Simulation summary

Rh2RuIrSe8 (rhodium ruthenium iridium selenide) (P2/m) was studied in r2SCAN, where its mean Bader charge (Rh) equals 0.26 e, its mean Bader charge (Ru) equals 0.42 e, its mean Bader charge (Ir) equals 0.22 e and its mean Bader charge (Se) equals -0.14 e. Cs2KAcCl6 (cesium potassium actinium chloride) (P21/c) was studied in r²SCAN+rVV10, where its mean Bader charge (Cs) equals 0.88 e, its mean Bader charge (K) equals 0.86 e, its mean Bader charge (Ac) equals 2.25 e and its mean Bader charge (Cl) equals -0.81 e. Within r²SCAN+U, Mg14FeCrO16 (Pmmm) is found to have a mean Bader charge (Mg) of 1.74 e, a mean Bader charge (Fe) of 1.40 e, a mean Bader charge (Cr) of 1.41 e and a mean Bader charge (O) of -1.70 e. the Rb-Ag-Bi compound Rb2AgBi (Cmcm) was studied in r²SCAN+rVV10, where its mean Bader charge (Rb) equals 0.71 e, its mean Bader charge (Ag) equals -0.35 e and its mean Bader charge (Bi) equals -1.07 e. Within r²SCAN+rVV10, C16H12CdO5 (P2/c) is found to have a mean Bader charge (Cd) of 1.42 e, a mean Bader charge (H) of 0.16 e, a mean Bader charge (C) of 0.18 e and a mean Bader charge (O) of -1.26 e. SbOF3 (P212121) was studied in r2SCAN, where its mean Bader charge (Sb) equals 3.29 e, its mean Bader charge (O) equals -1.21 e and its mean Bader charge (F) equals -0.70 e. C14H12N6S2 (P-1) was studied in r²SCAN+rVV10, where its mean Bader charge (C) equals 0.28 e, its mean Bader charge (H) equals 0.11 e, its mean Bader charge (N) equals -0.97 e and its mean Bader charge (S) equals 0.25 e. Within r2SCAN, Sc8Si3Te4S (R-3m) is found to have a mean Bader charge (Sc) of 1.59 e, a mean Bader charge (Si) of -1.99 e, a mean Bader charge (Te) of -1.31 e and a mean Bader charge (S) of -1.55 e. Tl3CrSb2Te6 (C2/m) was studied in r²SCAN+rVV10, where its mean Bader charge (Tl) equals 0.43 e, its mean Bader charge (Cr) equals 1.04 e, its mean Bader charge (Sb) equals 0.65 e and its mean Bader charge (Te) equals -0.60 e. the Y-Ni-Cu compound Y6NiCu2 (Immm) was studied in r2SCAN, where its mean Bader charge (Y) equals 1.03 e, its mean Bader charge (Ni) equals -2.60 e and its mean Bader charge (Cu) equals -1.79 e. BaUS3 (Pnma) was studied in r²SCAN+rVV10, where its mean Bader charge (Ba) equals 1.52 e, its mean Bader charge (U) equals 2.12 e and its mean Bader charge (S) equals -1.22 e. ZnRhF5 (C2/c) was studied in r2SCAN, where its mean Bader charge (Zn) equals 1.57 e, its mean Bader charge (Rh) equals 1.72 e and its mean Bader charge (F) equals -0.66 e. Within r²SCAN+rVV10, C16H20O3 (P-1) is found to have a mean Bader charge (C) of 0.14 e, a mean Bader charge (H) of 0.06 e and a mean Bader charge (O) of -1.18 e. LiNbO3-type ZnGeO3 was studied in r2SCAN, where its mean Bader charge (Zn) equals 1.37 e, its mean Bader charge (Ge) equals 2.55 e and its mean Bader charge (O) equals -1.31 e. Zr2Rh3Si4 (zirconium rhodium silicide) (Cmce) was studied in r2SCAN, where its mean Bader charge (Zr) equals 1.58 e, its mean Bader charge (Rh) equals -1.25 e and its mean Bader charge (Si) equals 0.14 e. the Ca-Zn-Ga compound Ca2Zn15Ga2 (R-3m) was studied in r2SCAN, where its mean Bader charge (Ca) equals 1.35 e, its mean Bader charge (Zn) equals -0.15 e and its mean Bader charge (Ga) equals -0.22 e. Within r2SCAN, MgCO3 (P321) is found to have a mean Bader charge (Mg) of 1.78 e, a mean Bader charge (C) of 2.39 e and a mean Bader charge (O) of -1.39 e. Within r²SCAN+U, Pb3Fe2(PO4)4 (P21/c) is found to have a mean Bader charge (Pb) of 1.52 e, a mean Bader charge (Fe) of 2.07 e, a mean Bader charge (P) of 3.87 e and a mean Bader charge (O) of -1.51 e. Within r²SCAN+U, CuNiPdO4 (Imma) is found to have a mean Bader charge (Cu) of 1.17 e, a mean Bader charge (Ni) of 1.35 e, a mean Bader charge (Pd) of 1.48 e and a mean Bader charge (O) of -1.00 e. Within r2SCAN, Hf2AsP (P63/mmc) is found to have a mean Bader charge (Hf) of 1.73 e, a mean Bader charge (As) of -1.52 e and a mean Bader charge (P) of -1.94 e. the Ti-In-Ga compound Ti6InGa (Pm-3) was studied in r2SCAN, where its mean Bader charge (Ti) equals 0.58 e, its mean Bader charge (In) equals -1.75 e and its mean Bader charge (Ga) equals -1.75 e. AcPd4H6 (actinium palladium hydride) (P1) was studied in r2SCAN, where its mean Bader charge (Ac) equals 1.95 e, its mean Bader charge (Pd) equals -0.15 e and its mean Bader charge (H) equals -0.22 e. Sc4IrCl4 (C2/c) was studied in r2SCAN, where its mean Bader charge (Sc) equals 1.60 e, its mean Bader charge (Ir) equals -3.07 e and its mean Bader charge (Cl) equals -0.83 e. RbNaPa2S5 (I4/mcm) was studied in r²SCAN+rVV10, where its mean Bader charge (Rb) equals 0.83 e, its mean Bader charge (Na) equals 0.84 e, its mean Bader charge (Pa) equals 2.17 e and its mean Bader charge (S) equals -1.20 e.